Relaxed structures from a DFT study of these cases:
- bis(ethylcyclopentadienyl)ruthenium adsorbed on a full inhibitor layer of octylphosphonic acid (bound by OctPO3H2 → PC8H18O3* + ½ H2; 5.0 per nm²) on bare TiN(100)
- the reaction Ru(EtCp)2 → C14H17Ru* + H* (by C-H scission, on the surface's metal atoms; Ru(EtCp)2 = bis(ethylcyclopentadienyl)ruthenium) at a full inhibitor layer of octylphosphonic acid (bound by OctPO3H2 → PC8H18O3* + ½ H2; 5.0 per nm²) on bare TiN(100)
- the reaction [C8H17O3P]H* + Ru(EtCp)2 → [C8H17O3P]Ru(EtCp)* + EtCpH (Ru(EtCp)2 = bis(ethylcyclopentadienyl)ruthenium) at a full inhibitor layer of octylphosphonic acid (bound by OctPO3H2 → PC8H18O3* + ½ H2; 5.0 per nm²) on bare TiN(100)
- bis(ethylcyclopentadienyl)ruthenium adsorbed on a full inhibitor layer of octylphosphonic acid (bound by OctPO3H2 → PC8H18O3* + ½ H2; 5.0 per nm²), less one molecule per cell, on bare TiN(100)
- the reaction Ru(EtCp)2 → C14H17Ru* + H* (by C-H scission, on the surface's metal atoms; Ru(EtCp)2 = bis(ethylcyclopentadienyl)ruthenium) at a full inhibitor layer of octylphosphonic acid (bound by OctPO3H2 → PC8H18O3* + ½ H2; 5.0 per nm²), less one molecule per cell, on bare TiN(100)
- the reaction [C8H17O3P]H* + Ru(EtCp)2 → [C8H17O3P]Ru(EtCp)* + EtCpH (Ru(EtCp)2 = bis(ethylcyclopentadienyl)ruthenium) at a full inhibitor layer of octylphosphonic acid (bound by OctPO3H2 → PC8H18O3* + ½ H2; 5.0 per nm²), less one molecule per cell, on bare TiN(100)

They can include metastable forms and reference structures, such as a clean host or a free molecule. Learned potentials proposed many of the starting structures, and made any amorphous part.

A slab (C86H180N80O27P9RuTi80), relaxed in r2SCAN+rVV10 with the first 80 atoms held:
463
Lattice="13.3585 0 0 0 13.3585 0 0 0 37.5" pbc="T T F"
N 0 0 6
N 6.679 0 6
Ti 4.676 0.668 6
Ti 11.355 0.668 6
N 2.672 1.336 6
N 9.351 1.336 6
Ti 0.668 2.004 6
Ti 7.347 2.004 6
N 5.343 2.672 6
N 12.023 2.672 6
Ti 3.34 3.34 6
Ti 10.019 3.34 6
N 1.336 4.008 6
N 8.015 4.008 6
Ti 6.011 4.676 6
Ti 12.691 4.676 6
N 4.008 5.343 6
N 10.687 5.343 6
Ti 2.004 6.011 6
Ti 8.683 6.011 6
N 0 6.679 6
N 6.679 6.679 6
Ti 4.676 7.347 6
Ti 11.355 7.347 6
N 2.672 8.015 6
N 9.351 8.015 6
Ti 0.668 8.683 6
Ti 7.347 8.683 6
N 5.343 9.351 6
N 12.023 9.351 6
Ti 3.34 10.019 6
Ti 10.019 10.019 6
N 1.336 10.687 6
N 8.015 10.687 6
Ti 6.011 11.355 6
Ti 12.691 11.355 6
N 4.008 12.023 6
N 10.687 12.023 6
Ti 2.004 12.691 6
Ti 8.683 12.691 6
Ti 0 0 8.112
Ti 6.679 0 8.112
N 4.676 0.668 8.112
N 11.355 0.668 8.112
Ti 2.672 1.336 8.112
Ti 9.351 1.336 8.112
N 0.668 2.004 8.112
N 7.347 2.004 8.112
Ti 5.343 2.672 8.112
Ti 12.023 2.672 8.112
N 3.34 3.34 8.112
N 10.019 3.34 8.112
Ti 1.336 4.008 8.112
Ti 8.015 4.008 8.112
N 6.011 4.676 8.112
N 12.691 4.676 8.112
Ti 4.008 5.343 8.112
Ti 10.687 5.343 8.112
N 2.004 6.011 8.112
N 8.683 6.011 8.112
Ti 0 6.679 8.112
Ti 6.679 6.679 8.112
N 4.676 7.347 8.112
N 11.355 7.347 8.112
Ti 2.672 8.015 8.112
Ti 9.351 8.015 8.112
N 0.668 8.683 8.112
N 7.347 8.683 8.112
Ti 5.343 9.351 8.112
Ti 12.023 9.351 8.112
N 3.34 10.019 8.112
N 10.019 10.019 8.112
Ti 1.336 10.687 8.112
Ti 8.015 10.687 8.112
N 6.011 11.355 8.112
N 12.691 11.355 8.112
Ti 4.008 12.023 8.112
Ti 10.687 12.023 8.112
N 2.004 12.691 8.112
N 8.683 12.691 8.112
Ti 4.676 0.676 10.235
Ti 11.353 0.658 10.23
Ti 0.663 2.006 10.231
Ti 7.353 2.004 10.225
Ti 3.338 3.337 10.223
Ti 10.02 3.338 10.225
N 8.014 4.004 10.246
Ti 6.001 4.659 10.219
Ti 12.684 4.672 10.226
Ti 1.993 6.013 10.23
Ti 8.699 5.986 10.212
N 6.679 6.68 10.233
Ti 11.375 7.344 10.224
Ti 4.656 7.353 10.214
N 9.351 8.015 10.232
Ti 0.677 8.684 10.228
Ti 7.333 8.711 10.213
N 12.027 9.351 10.25
Ti 3.345 10.024 10.232
Ti 10.029 10.035 10.218
Ti 6.01 11.353 10.221
Ti 12.688 11.358 10.237
Ti 2.004 12.687 10.227
Ti 8.677 12.685 10.237
N 0 0 10.26
N 6.678 0.001 10.262
N 2.669 1.335 10.257
N 9.351 1.331 10.26
N 5.344 2.669 10.257
N 12.02 2.667 10.26
N 1.333 4.008 10.259
N 4.002 5.345 10.25
N 10.691 5.342 10.252
N 0.002 6.678 10.259
N 2.669 8.018 10.258
N 5.339 9.352 10.255
N 1.336 10.687 10.262
N 8.017 10.69 10.253
N 4.009 12.027 10.261
N 10.685 12.024 10.264
Ti 6.684 6.682 12.209
Ti 9.348 8.011 12.209
N 11.361 0.647 12.292
N 4.669 0.693 12.313
N 0.655 2.02 12.306
N 7.356 1.992 12.287
N 3.348 3.331 12.287
N 10.01 3.351 12.297
Ti 8.031 4.024 12.346
N 6.008 4.708 12.295
N 12.694 4.66 12.294
Ti 3.995 5.349 12.341
N 1.993 6.029 12.305
N 8.676 6.026 12.333
N 4.695 7.329 12.281
N 11.34 7.362 12.311
N 0.678 8.669 12.298
N 7.354 8.664 12.335
Ti 12.03 9.349 12.341
N 3.335 10.039 12.304
N 10.026 9.991 12.289
N 6.021 11.34 12.282
N 12.68 11.363 12.325
N 2.013 12.678 12.29
N 8.672 12.695 12.325
Ti 6.682 0.005 12.371
Ti 2.67 1.343 12.357
Ti 9.345 1.325 12.384
Ti 5.348 2.684 12.38
Ti 12.015 2.675 12.367
Ti 1.326 4.005 12.379
Ti 10.675 5.348 12.377
Ti 13.349 6.677 12.367
Ti 2.672 8.015 12.386
Ti 5.363 9.349 12.39
Ti 1.334 10.691 12.367
Ti 8.006 10.664 12.377
Ti 4.006 12.02 12.385
Ti 10.672 12.007 12.377
Ti 13.349 13.351 12.383
O 0.205 0.07 14.368
O 2.456 1.26 14.437
O 9.55 1.373 14.362
O 11.809 2.55 14.449
O 5.573 2.866 14.36
O 7.907 3.942 14.398
O 1.528 4.088 14.365
O 3.773 5.272 14.43
O 10.839 5.391 14.365
O 2.92 8.088 14.36
O 5.204 9.252 14.38
O 12.249 9.386 14.406
O 8.191 10.65 14.369
O 4.213 12.126 14.368
O 13.113 6.561 14.471
O 1.144 10.6 14.466
O 10.458 11.829 14.499
O 6.492 13.273 14.451
P 6.599 3.662 15.148
H 5.084 5.179 15.118
P 1.216 0.808 15.228
H 3.776 1.101 15.237
P 10.573 2.078 15.238
P 2.539 4.816 15.23
P 11.82 6.172 15.216
H 11.49 8.273 15.18
P 3.995 8.788 15.183
P 5.221 12.878 15.225
H 13.137 2.386 15.293
H 9.223 3.728 15.321
H 1.076 6.366 15.327
P 13.282 10.138 15.261
H 2.585 10.377 15.345
P 9.192 11.378 15.25
H 7.81 13.017 15.322
H 11.776 11.655 15.356
O 5.995 5.053 15.556
O 11.12 7.497 15.706
O 4.527 0.787 15.83
O 0.507 2.039 15.892
O 9.874 3.291 15.941
O 1.829 6.039 15.908
O 3.292 9.988 15.925
O 12.527 11.329 15.946
O 8.497 12.608 15.931
H 5.224 7.009 16.041
H 1.172 8.412 16.229
H 11.786 0.337 16.274
H 3.754 3.078 16.264
H 10.274 9.551 16.275
H 2.448 12.47 16.317
H 7.637 1.99 16.414
H 12.841 4.413 16.354
H 6.379 11.198 16.407
C 4.6 7.769 16.509
C 11.034 1.046 16.627
C 3.048 3.828 16.632
C 0.432 9.109 16.631
C 9.569 10.302 16.634
C 1.685 13.179 16.648
C 6.948 2.801 16.672
C 12.178 5.217 16.693
C 5.633 11.944 16.691
H 10.128 0.472 16.84
H 8.634 9.761 16.822
H 2.142 3.294 16.93
H 12.915 8.518 16.91
H 4.72 11.396 16.934
H 0.786 12.601 16.877
H 6.007 2.325 16.963
H 11.232 4.738 16.953
H 3.745 7.261 16.959
H 6.198 9.106 17.064
H 8.378 4.215 17.492
H 4.558 5.083 17.543
H 0.337 6.433 17.648
C 5.423 8.512 17.558
H 1.733 10.562 17.58
H 3.036 1.166 17.673
H 12.41 2.335 17.692
H 10.913 11.613 17.709
H 6.989 13.338 17.652
C 7.503 3.647 17.816
C 3.626 4.59 17.827
C 2.141 0.582 17.894
C 11.506 1.759 17.894
C 12.773 5.918 17.916
C 0.986 9.824 17.866
C 10.082 10.938 17.924
C 6.087 12.771 17.894
H 6.778 6.901 17.997
H 5.311 0.142 18.15
H 6.75 4.379 18.125
H 2.928 5.377 18.132
H 4.785 9.219 18.102
H 1.361 1.291 18.193
H 10.743 2.471 18.224
H 12.071 6.675 18.285
H 2.354 8.222 18.253
H 11.352 9.282 18.408
H 0.178 10.366 18.372
H 9.292 11.544 18.38
C 6.078 7.549 18.54
H 8.548 1.961 18.633
H 0.36 4.118 18.621
H 12.49 13.356 18.648
H 4.531 2.834 18.689
H 3.187 12.258 18.723
C 1.629 8.822 18.817
H 7.085 11.102 18.797
C 10.567 9.871 18.9
C 11.787 0.76 19.012
C 7.879 2.756 18.99
C 3.885 3.663 19.01
C 13.079 4.914 19.028
H 5.311 6.886 18.959
C 2.437 12.991 19.048
H 9.758 9.161 19.117
C 6.371 11.88 19.093
H 0.871 8.116 19.173
H 10.863 0.221 19.26
H 2.94 3.203 19.323
H 12.15 4.421 19.344
H 7.531 8.961 19.264
H 1.536 12.412 19.288
H 6.979 2.243 19.354
H 5.455 11.345 19.384
H 3.076 10.176 19.648
C 6.794 8.261 19.676
H 9.491 3.93 19.806
H 5.496 4.783 19.889
H 1.372 5.958 19.92
H 13.293 1.915 20.021
C 2.331 9.456 20.007
H 11.842 11.232 19.961
H 7.845 13.159 19.988
H 3.864 0.878 20.065
C 8.545 3.485 20.147
H 8.285 6.773 20.13
C 4.531 4.364 20.198
C 0.412 5.531 20.238
H 6.071 8.88 20.224
C 11.119 10.442 20.198
C 2.941 0.336 20.302
C 12.353 1.406 20.267
H 3.743 7.862 20.317
C 6.929 12.634 20.291
H 7.916 4.323 20.47
H 3.913 5.22 20.502
H 12.596 8.916 20.473
H 6.222 0.058 20.601
H 2.214 1.099 20.611
H 11.67 2.194 20.613
H 13.174 6.373 20.615
C 7.484 7.317 20.649
H 1.609 10.038 20.597
H 10.315 10.933 20.765
C 3.009 8.43 20.905
H 9.392 1.693 20.979
H 1.23 3.688 20.994
H 6.766 6.554 20.982
H 13.273 12.986 21.048
H 5.327 2.567 21.069
C 11.805 9.395 21.065
H 7.889 10.907 21.12
H 3.901 11.961 21.133
H 2.265 7.698 21.242
C 8.804 2.556 21.323
H 11.096 8.596 21.322
C 12.593 0.415 21.398
C 4.748 3.443 21.391
C 0.658 4.545 21.374
C 7.24 11.721 21.467
C 3.201 12.74 21.461
H 8.802 8.762 21.552
H 11.649 13.267 21.645
H 7.846 2.142 21.665
H 3.78 3.054 21.732
H 13.057 4.135 21.717
H 2.271 12.215 21.717
H 4.488 9.722 21.792
H 6.315 11.237 21.811
C 8.05 8.028 21.869
C 3.691 9.041 22.121
H 13.076 10.805 22.069
H 10.496 3.581 22.18
H 6.454 4.457 22.219
H 2.38 5.518 22.217
H 7.251 8.609 22.349
C 12.42 9.966 22.335
H 8.836 12.903 22.286
H 4.71 0.551 22.45
H 0.773 1.52 22.419
H 9.478 6.518 22.428
C 9.515 3.204 22.502
H 5.015 7.398 22.527
H 0.62 8.501 22.461
C 5.467 4.112 22.554
C 1.401 5.156 22.556
C 7.911 12.426 22.636
C 3.763 0.058 22.703
C 13.168 1.052 22.655
H 2.971 9.664 22.665
H 8.95 4.084 22.835
H 4.919 5.015 22.853
H 0.857 6.04 22.915
C 8.663 7.085 22.895
H 3.085 0.861 23.026
H 12.513 1.869 22.981
H 11.633 10.393 22.972
H 7.27 13.243 22.995
C 4.273 8 23.067
C 13.221 8.938 23.122
H 7.908 6.344 23.19
H 10.226 1.35 23.314
H 2.141 3.306 23.367
H 3.478 7.308 23.366
H 12.564 8.109 23.414
H 8.838 10.653 23.4
H 6.172 2.293 23.452
H 4.636 11.632 23.519
H 0.668 12.621 23.473
C 9.695 2.242 23.668
C 1.603 4.194 23.72
C 13.354 0.064 23.799
C 5.643 3.203 23.763
C 8.237 11.483 23.787
H 9.97 8.517 23.862
C 3.996 12.453 23.861
H 8.71 1.892 23.997
H 5.716 9.296 24.04
H 12.394 12.937 24.016
H 4.659 2.872 24.114
H 0.626 3.836 24.065
C 9.177 7.81 24.129
H 1.258 10.298 24.07
H 3.042 11.992 24.144
H 7.307 11.035 24.157
C 4.908 8.61 24.309
C 0.544 9.52 24.352
H 11.445 3.172 24.537
H 7.404 4.166 24.575
H 3.36 5.138 24.572
H 8.376 8.385 24.605
H 9.919 12.588 24.594
H 11.588 5.653 24.653
H 5.602 0.185 24.828
C 10.443 2.855 24.84
H 1.514 1.176 24.881
C 6.402 3.87 24.9
C 2.359 4.824 24.881
H 9.58 7.121 24.874
H 1.083 8.754 24.914
H 4.172 9.179 24.884
C 8.974 12.156 24.936
H 5.328 7.844 24.965
H 13.175 9.98 25.028
C 0.544 0.706 25.066
C 4.626 13.117 25.077
H 9.932 3.74 25.228
H 5.885 4.772 25.241
H 1.831 5.705 25.257
H 13.227 1.482 25.435
H 8.38 12.967 25.365
H 4 0.573 25.451
C 12.045 5.938 25.59
H 10.557 2.148 25.666
H 2.472 4.127 25.716
H 11.704 8.145 25.664
H 9.201 11.447 25.736
H 6.516 3.207 25.761
H 4.772 12.406 25.892
H 0.676 13.329 25.864
C 12.113 7.26 26.125
H 12.807 3.992 26.402
H 8.316 5.539 26.365
C 12.686 5.058 26.516
H 12.054 9.924 27.189
C 8.84 5.636 27.305
C 12.8 7.214 27.379
Ru 10.985 5.999 27.495
C 13.153 5.845 27.614
H 8.718 7.833 27.723
H 9.44 3.533 27.762
H 0.794 8.753 27.915
C 9.05 6.851 28.025
C 9.431 4.573 28.052
C 13.171 8.382 28.238
C 12.165 9.526 28.199
H 0.332 5.478 28.476
H 11.183 9.183 28.53
H 12.484 10.349 28.842
H 12.179 3.376 29.128
C 10.015 5.119 29.241
C 9.771 6.531 29.217
H 13.3 8.034 29.267
H 10.746 2.393 29.425
C 11.428 3.116 29.877
H 10.08 7.229 29.982
C 10.687 4.363 30.343
H 11.925 2.621 30.713
H 11.38 5.037 30.855
H 9.932 4.078 31.087

A slab (C86H180N80O27P9RuTi80), relaxed in r2SCAN+rVV10 with the first 80 atoms held:
463
Lattice="13.3585 0 0 0 13.3585 0 0 0 37.5" pbc="T T F"
N 0 0 6
N 6.679 0 6
Ti 4.676 0.668 6
Ti 11.355 0.668 6
N 2.672 1.336 6
N 9.351 1.336 6
Ti 0.668 2.004 6
Ti 7.347 2.004 6
N 5.343 2.672 6
N 12.023 2.672 6
Ti 3.34 3.34 6
Ti 10.019 3.34 6
N 1.336 4.008 6
N 8.015 4.008 6
Ti 6.011 4.676 6
Ti 12.691 4.676 6
N 4.008 5.343 6
N 10.687 5.343 6
Ti 2.004 6.011 6
Ti 8.683 6.011 6
N 0 6.679 6
N 6.679 6.679 6
Ti 4.676 7.347 6
Ti 11.355 7.347 6
N 2.672 8.015 6
N 9.351 8.015 6
Ti 0.668 8.683 6
Ti 7.347 8.683 6
N 5.343 9.351 6
N 12.023 9.351 6
Ti 3.34 10.019 6
Ti 10.019 10.019 6
N 1.336 10.687 6
N 8.015 10.687 6
Ti 6.011 11.355 6
Ti 12.691 11.355 6
N 4.008 12.023 6
N 10.687 12.023 6
Ti 2.004 12.691 6
Ti 8.683 12.691 6
Ti 0 0 8.112
Ti 6.679 0 8.112
N 4.676 0.668 8.112
N 11.355 0.668 8.112
Ti 2.672 1.336 8.112
Ti 9.351 1.336 8.112
N 0.668 2.004 8.112
N 7.347 2.004 8.112
Ti 5.343 2.672 8.112
Ti 12.023 2.672 8.112
N 3.34 3.34 8.112
N 10.019 3.34 8.112
Ti 1.336 4.008 8.112
Ti 8.015 4.008 8.112
N 6.011 4.676 8.112
N 12.691 4.676 8.112
Ti 4.008 5.343 8.112
Ti 10.687 5.343 8.112
N 2.004 6.011 8.112
N 8.683 6.011 8.112
Ti 0 6.679 8.112
Ti 6.679 6.679 8.112
N 4.676 7.347 8.112
N 11.355 7.347 8.112
Ti 2.672 8.015 8.112
Ti 9.351 8.015 8.112
N 0.668 8.683 8.112
N 7.347 8.683 8.112
Ti 5.343 9.351 8.112
Ti 12.023 9.351 8.112
N 3.34 10.019 8.112
N 10.019 10.019 8.112
Ti 1.336 10.687 8.112
Ti 8.015 10.687 8.112
N 6.011 11.355 8.112
N 12.691 11.355 8.112
Ti 4.008 12.023 8.112
Ti 10.687 12.023 8.112
N 2.004 12.691 8.112
N 8.683 12.691 8.112
Ti 4.676 0.675 10.235
Ti 11.353 0.658 10.23
Ti 0.663 2.005 10.232
Ti 7.352 2.004 10.225
Ti 3.337 3.338 10.224
Ti 10.021 3.337 10.226
N 8.015 4.004 10.246
Ti 6.001 4.659 10.22
Ti 12.685 4.673 10.227
Ti 1.994 6.013 10.231
Ti 8.7 5.986 10.213
N 6.68 6.68 10.234
Ti 11.376 7.344 10.225
Ti 4.655 7.354 10.215
N 9.352 8.015 10.233
Ti 0.677 8.685 10.229
Ti 7.333 8.711 10.215
Ti 3.345 10.024 10.233
Ti 10.029 10.036 10.219
Ti 6.01 11.354 10.222
Ti 12.689 11.357 10.238
Ti 2.004 12.688 10.228
Ti 8.677 12.685 10.238
N 0 -0.001 10.26
N 6.678 0.001 10.262
N 2.669 1.336 10.258
N 9.351 1.331 10.26
N 5.343 2.669 10.257
N 12.02 2.667 10.26
N 1.333 4.008 10.259
N 4.003 5.345 10.25
N 10.691 5.342 10.252
N 0.002 6.678 10.259
N 2.668 8.018 10.259
N 5.34 9.352 10.256
N 12.027 9.351 10.25
N 1.337 10.688 10.262
N 8.016 10.69 10.253
N 4.008 12.027 10.261
N 10.685 12.024 10.265
Ti 6.685 6.681 12.209
Ti 9.348 8.011 12.209
N 11.361 0.647 12.293
N 4.669 0.693 12.314
N 0.655 2.02 12.307
N 7.356 1.992 12.288
N 3.348 3.331 12.289
N 10.01 3.352 12.298
Ti 8.031 4.023 12.345
N 6.009 4.708 12.295
N 12.694 4.661 12.295
Ti 3.995 5.349 12.341
N 1.993 6.03 12.307
N 8.676 6.027 12.334
N 4.695 7.329 12.283
N 11.34 7.363 12.312
N 0.678 8.67 12.3
N 7.354 8.664 12.336
Ti 12.03 9.35 12.342
N 3.335 10.039 12.307
N 10.026 9.991 12.291
N 6.022 11.339 12.285
N 12.68 11.363 12.326
N 2.014 12.678 12.291
N 8.673 12.695 12.325
Ti 6.682 0.005 12.371
Ti 2.67 1.343 12.358
Ti 9.345 1.326 12.382
Ti 5.349 2.685 12.377
Ti 12.015 2.675 12.367
Ti 1.327 4.006 12.378
Ti 10.675 5.347 12.377
Ti 13.349 6.677 12.367
Ti 2.673 8.016 12.386
Ti 5.363 9.349 12.391
Ti 1.335 10.691 12.367
Ti 8.006 10.664 12.377
Ti 4.007 12.02 12.385
Ti 10.672 12.007 12.377
Ti 13.349 13.351 12.382
O 0.204 0.072 14.37
O 2.456 1.261 14.438
O 9.548 1.374 14.362
O 11.808 2.552 14.448
O 5.571 2.868 14.359
O 7.907 3.942 14.397
O 1.529 4.088 14.366
O 3.773 5.274 14.43
O 10.841 5.391 14.366
O 2.922 8.088 14.363
O 5.207 9.25 14.382
O 12.25 9.387 14.409
O 8.19 10.65 14.37
O 4.214 12.125 14.371
O 13.115 6.563 14.472
O 1.145 10.602 14.467
O 10.458 11.829 14.499
O 6.493 13.274 14.452
P 6.597 3.666 15.146
H 5.083 5.184 15.114
P 1.216 0.81 15.229
H 3.777 1.102 15.238
P 10.572 2.079 15.237
P 2.539 4.816 15.231
P 11.822 6.174 15.217
H 11.492 8.275 15.18
P 3.998 8.787 15.186
P 5.222 12.878 15.227
H 13.138 2.39 15.294
H 9.223 3.73 15.322
H 1.077 6.366 15.329
P 13.283 10.139 15.262
H 2.593 10.381 15.349
P 9.192 11.377 15.25
H 7.813 13.017 15.325
H 11.779 11.658 15.359
O 5.996 5.059 15.549
O 11.12 7.499 15.706
O 4.527 0.787 15.831
O 0.507 2.041 15.893
O 9.873 3.292 15.942
O 1.829 6.037 15.911
O 3.296 9.989 15.929
O 12.529 11.331 15.948
O 8.499 12.607 15.933
H 5.225 7.007 16.049
H 1.179 8.418 16.231
H 11.79 0.342 16.272
H 3.76 3.08 16.263
H 10.281 9.554 16.273
H 2.449 12.473 16.322
H 7.632 1.993 16.415
H 12.849 4.418 16.356
H 6.382 11.201 16.415
C 4.602 7.77 16.516
C 11.033 1.046 16.625
C 3.053 3.828 16.632
C 0.435 9.111 16.633
C 9.571 10.299 16.633
C 6.942 2.806 16.671
C 12.183 5.22 16.695
C 5.636 11.947 16.696
C 1.684 13.181 16.651
H 10.129 0.468 16.836
H 8.638 9.752 16.818
H 2.148 3.293 16.932
H 12.919 8.517 16.91
H 4.723 11.399 16.942
H 0.785 12.602 16.878
H 6 2.332 16.961
H 11.238 4.738 16.956
H 3.746 7.264 16.967
H 6.202 9.107 17.065
H 8.376 4.215 17.491
H 4.568 5.08 17.541
H 0.343 6.438 17.646
C 5.428 8.514 17.563
H 1.733 10.567 17.582
H 3.034 1.167 17.679
H 12.403 2.341 17.691
H 10.905 11.618 17.71
H 6.995 13.341 17.653
C 7.496 3.653 17.814
C 3.633 4.593 17.826
C 2.136 0.587 17.897
C 11.499 1.764 17.892
C 12.777 5.926 17.915
C 0.985 9.829 17.868
C 10.079 10.936 17.924
C 6.089 12.78 17.896
H 6.785 6.904 18
H 5.316 0.157 18.142
H 6.747 4.391 18.117
H 2.938 5.386 18.125
H 4.792 9.222 18.108
H 1.356 1.299 18.191
H 10.733 2.474 18.217
H 12.076 6.686 18.281
H 2.349 8.224 18.259
H 11.364 9.291 18.406
H 0.176 10.373 18.37
H 9.284 11.536 18.382
C 6.087 7.553 18.545
H 8.521 1.959 18.64
H 0.358 4.126 18.63
H 12.485 0.007 18.656
H 4.526 2.838 18.702
H 3.17 12.26 18.738
C 1.626 8.828 18.822
H 7.073 11.114 18.827
C 10.574 9.872 18.899
C 11.778 0.769 19.013
C 7.863 2.765 18.992
C 3.883 3.672 19.015
C 13.08 4.926 19.033
H 5.325 6.891 18.972
H 9.771 9.155 19.116
C 6.361 11.901 19.107
C 2.423 12.999 19.057
H 0.866 8.126 19.182
H 7.542 8.972 19.25
H 10.854 0.23 19.262
H 2.935 3.218 19.328
H 1.517 12.426 19.296
H 6.958 2.267 19.364
H 12.15 4.438 19.352
H 5.44 11.377 19.399
H 3.078 10.181 19.645
C 6.812 8.271 19.673
H 9.495 3.923 19.791
H 5.499 4.787 19.895
H 1.383 5.958 19.923
H 13.281 1.929 20.02
C 2.333 9.463 20.009
H 11.833 11.25 19.957
H 7.854 13.158 20.005
H 3.86 0.872 20.074
C 8.544 3.495 20.14
H 8.31 6.786 20.113
C 4.528 4.379 20.2
C 0.416 5.548 20.239
H 6.093 8.889 20.227
C 11.12 10.451 20.196
C 2.926 0.348 20.308
C 12.338 1.426 20.266
H 3.744 7.867 20.304
C 6.914 12.67 20.297
H 7.928 4.345 20.458
H 3.914 5.243 20.492
H 12.607 8.933 20.476
H 6.225 0.124 20.566
H 2.21 1.128 20.602
H 11.655 2.219 20.599
H 13.188 6.403 20.604
C 7.521 7.336 20.643
H 1.617 10.047 20.603
H 10.309 10.933 20.763
C 3.017 8.436 20.901
H 9.368 1.699 20.986
H 1.205 3.703 21.024
H 6.81 6.578 21
H 5.3 2.584 21.097
C 11.82 9.417 21.069
H 13.239 13.005 21.068
H 2.276 7.705 21.245
H 7.794 10.94 21.213
H 3.835 11.959 21.167
C 8.793 2.573 21.323
H 11.118 8.618 21.345
C 12.568 0.447 21.408
C 4.728 3.47 21.405
C 0.64 4.572 21.389
H 8.835 8.817 21.486
C 7.161 11.786 21.51
C 3.159 12.764 21.482
H 7.831 2.177 21.673
H 3.755 3.094 21.745
H 13.031 4.178 21.728
H 2.213 12.272 21.749
H 11.619 13.312 21.663
C 8.114 8.067 21.838
H 4.492 9.742 21.772
H 6.21 11.346 21.84
H 13.113 10.833 22.032
C 3.717 9.041 22.109
H 10.503 3.583 22.165
H 6.436 4.487 22.228
H 2.367 5.532 22.24
H 7.32 8.632 22.343
C 12.445 10.012 22.323
H 4.709 0.537 22.449
H 0.771 1.533 22.411
H 9.599 6.596 22.354
H 5.081 7.417 22.448
H 8.782 12.918 22.354
C 9.516 3.224 22.492
H 0.624 8.529 22.5
C 5.448 4.145 22.564
C 1.38 5.185 22.572
C 3.743 0.088 22.711
C 13.154 1.095 22.654
H 2.999 9.641 22.683
C 7.815 12.512 22.678
H 8.965 4.116 22.816
C 8.794 7.155 22.849
H 4.9 5.049 22.859
H 0.844 6.08 22.917
H 11.664 10.472 22.946
H 7.205 0.023 22.959
H 3.097 0.924 23.012
H 12.518 1.936 22.959
C 4.345 7.995 23.021
C 13.231 9 23.144
H 8.072 6.403 23.194
H 10.204 1.37 23.326
H 3.571 7.283 23.329
H 2.091 3.335 23.407
H 6.14 2.325 23.471
H 12.564 8.192 23.467
H 0.582 12.648 23.507
H 8.589 10.731 23.586
H 4.542 11.648 23.573
C 9.684 2.273 23.669
C 1.558 4.232 23.747
H 10.075 8.672 23.722
C 13.312 0.13 23.821
C 5.621 3.242 23.778
C 8.022 11.617 23.892
C 3.935 12.503 23.892
H 8.694 1.94 24.001
C 9.35 7.918 24.044
H 5.79 9.302 23.975
H 1.274 10.39 24.035
H 4.635 2.924 24.137
H 0.572 3.887 24.083
H 12.333 13.054 24.065
H 7.047 11.251 24.237
H 2.962 12.089 24.185
C 5.005 8.594 24.255
C 0.562 9.623 24.351
H 11.444 3.193 24.521
H 7.399 4.188 24.569
H 3.312 5.164 24.619
H 8.547 8.443 24.573
H 11.772 5.699 24.692
H 9.731 12.658 24.734
H 5.576 0.205 24.832
H 1.536 1.204 24.843
C 10.439 2.891 24.832
H 9.844 7.261 24.762
C 6.395 3.911 24.905
C 2.304 4.861 24.916
H 5.461 7.824 24.883
H 1.106 8.878 24.936
H 4.275 9.136 24.863
H 13.197 10.109 25.013
C 8.74 12.311 25.042
C 0.552 0.78 25.061
C 4.589 13.172 25.093
H 9.94 3.786 25.211
H 5.894 4.825 25.238
H 1.779 5.748 25.281
H 13.276 1.595 25.419
H 8.181 13.186 25.385
H 3.988 0.654 25.451
H 10.547 2.192 25.666
C 12.172 5.889 25.678
H 6.504 3.257 25.773
H 2.398 4.166 25.754
H 12.11 8.123 25.831
H 0.67 0.063 25.876
H 8.87 11.643 25.896
H 4.716 12.474 25.924
H 8.392 5.72 26.09
C 12.355 7.173 26.279
H 12.616 3.837 26.463
C 12.615 4.906 26.613
C 8.814 5.839 27.077
H 8.862 8.063 27.34
Ru 10.954 6.027 27.487
C 12.919 6.976 27.577
H 9.15 3.728 27.744
C 9.06 7.079 27.74
C 13.083 5.569 27.792
C 9.215 4.785 27.953
H 13.176 7.758 28.275
H 1.435 4.81 28.78
H 13.335 3.873 29.028
C 0.357 4.897 28.968
C 9.616 6.804 29.031
C 9.702 5.379 29.158
H 10.262 8.739 29.616
H 10.064 4.847 30.026
C 9.925 7.812 30.089
C 0.134 5.612 30.294
H 0.552 6.62 30.28
H 7.879 8.481 30.388
H 12.425 5.696 30.505
H 10.757 7.454 30.702
C 8.712 8.095 30.98
H 0.608 5.07 31.114
H 8.372 7.182 31.473
H 8.952 8.83 31.751
